First-principles data

- LaInO in P4/nmm, H_i^0, 24 atoms per supercell: optPBE-vdW density of states within about 0.4 eV of the Fermi level 0.390 states/eV per atom
- Sr2Rh4Sn3Sb in P-4m2, v_Rh^0 (site 1 of 3), 30 atoms per supercell: GGA-PBEsol density of states within about 0.4 eV of the Fermi level 0.546 states/eV per atom
- SrCa2Mg9 in R-3m, v_Mg^0 (site 3 of 3), 48 atoms per supercell: WC density of states within about 0.4 eV of the Fermi level 0.627 states/eV per atom
- hexagonal GaTe in P63/mmc, Ni substituting for Ga, 1 in 16: rVV10 density of states within about 0.4 eV of the Fermi level 0.197 states/eV per atom
- Ag3AuCu2Ga4 in Amm2: DFT-LDA density of states within about 0.4 eV of the Fermi level 0.294 states/eV per atom
- CsTcCl6 in R-3m: r2SCAN+D3(BJ) (remark: doubtful: the average over energy may be far from the value at the Fermi level itself, and can even change the other way) density of states within about 0.4 eV of the Fermi level 0.880 states/eV per atom
- TaW7 in P-4m2: SG4 density of states within about 0.4 eV of the Fermi level 0.495 states/eV per atom, energy of mixing from Ta and W in the Pm-3n structure -24.17 meV/atom
- HfPt6Ag in P4/mmm: AM05 density of states within about 0.4 eV of the Fermi level 0.790 states/eV per atom
- La6Ir2CoAu in R3: AM05 density of states within about 0.4 eV of the Fermi level 0.803 states/eV per atom
- SrYPt2P2 in P-3m1, neutral B interstitial, 24-atom cell: HSE06 hybrid DFT density of states within about 0.4 eV of the Fermi level 0.258 states/eV per atom
- α-tin(II) oxide: r2SCAN+rVV10+SOC density of states within about 0.4 eV of the Fermi level 0.042 states/eV per atom
- VAgGa in P4/nmm, Mo_V, on 1 of 8 sublattice sites: GAM density of states within about 0.4 eV of the Fermi level 0.505 states/eV per atom
- AgCuIn4 in Cccm, In_Ag^0, 36 atoms per supercell: r2SCAN+SOC density of states within about 0.4 eV of the Fermi level 0.348 states/eV per atom
- Ba3Ga4Si2 in C2/m: PBEsol+SOC density of states within about 0.4 eV of the Fermi level 0.507 states/eV per atom
- TiRuIr2O8 in Imm2: DFT-LDA density of states within about 0.4 eV of the Fermi level 0.489 states/eV per atom
- TiPt6Ga in P4/mmm, N_i^0, 32 atoms per supercell: r2SCAN meta-GGA density of states within about 0.4 eV of the Fermi level 0.481 states/eV per atom
- Y8Si3Te3Se in R-3m, neutral Y vacancy (6-fold site), 30-atom cell: DFT-LDA density of states within about 0.4 eV of the Fermi level 0.508 states/eV per atom
- ZrTiW2Si8 in C222, v_Si^0 (next to 5 Si, 2 Ti, 2 W and 1 Zr), 24 atoms per supercell: r2SCAN-L density of states within about 0.4 eV of the Fermi level 0.326 states/eV per atom
- Ti2NbCo6Pt3 in Pm: r2SCAN meta-GGA density of states within about 0.4 eV of the Fermi level 0.757 states/eV per atom
- TaNi3 in Pm-3n, Cu_Ni, on 1 of 24 sublattice sites: r2SCAN+rVV10 density of states within about 0.4 eV of the Fermi level 0.790 states/eV per atom
- ordered Hf0.5Zr0.5Ga in C2: HSE06 hybrid DFT density of states within about 0.4 eV of the Fermi level 0.422 states/eV per atom
- Zr2Nb2CN in P4mm, vanadium-on-Nb substitution (next to 4 C and 1 N), on 1 of 8 sublattice sites: r2SCAN meta-GGA density of states within about 0.4 eV of the Fermi level 0.690 states/eV per atom
- V2Mn4GeSi in P4/mmm, neutral vanadium on the Ge site, 32 atoms per supercell: GAM (remark: doubtful) density of states within about 0.4 eV of the Fermi level 0.563 states/eV per atom, spin polarisation near the Fermi level -64.46 %, net spin moment of the cell 7.098 μB, largest spin moment on one atom 1.153 μB
- normal spinel ZnV2O4, Pt_V, on 1 of 8 sublattice sites: BEEF-vdW (remark: not the ground state) density of states within about 0.4 eV of the Fermi level 0.559 states/eV per atom, spin polarisation near the Fermi level 72.27 %, net spin moment of the cell 13.98 μB, largest spin moment on one atom 1.834 μB
- Ta2W3C5 in P-6m2, v_W^0 (site 2 of 2), 40 atoms per supercell: r2SCAN meta-GGA density of states within about 0.4 eV of the Fermi level 0.412 states/eV per atom
- Cr4Rh4Ni5 in I4/m: r2SCAN+rVV10 density of states within about 0.4 eV of the Fermi level 1.194 states/eV per atom
- IrSn2 in Fm-3m, Na_Ir, on 1 of 8 sublattice sites: HSEsol density of states within about 0.4 eV of the Fermi level 0.269 states/eV per atom
- RuRhCo in I4mm, Co_Rh^0, 27 atoms per supercell: GGA-PBEsol density of states within about 0.4 eV of the Fermi level 1.350 states/eV per atom, spin polarisation near the Fermi level -4.24 %, net spin moment of the cell 9.076 μB, largest spin moment on one atom 0.991 μB
- Hf4TiCN4 in I4/m, C_N^0, 30 atoms per supercell: r2SCAN meta-GGA density of states within about 0.4 eV of the Fermi level 0.288 states/eV per atom
- VMo3Ga2C2 in P3m1: GGA-PBEsol density of states within about 0.4 eV of the Fermi level 0.603 states/eV per atom
- Ca2Ag4Al5 in Fmmm, Zn substituting for Al (site 3 of 3), 1 in 15: HSE06 hybrid DFT density of states within about 0.4 eV of the Fermi level 0.266 states/eV per atom
- TiCoPtAl in I-4m2: DFT-LDA (remark: doubtful: the average over energy may be far from the value at the Fermi level itself, and can even change the other way) density of states within about 0.4 eV of the Fermi level 0.643 states/eV per atom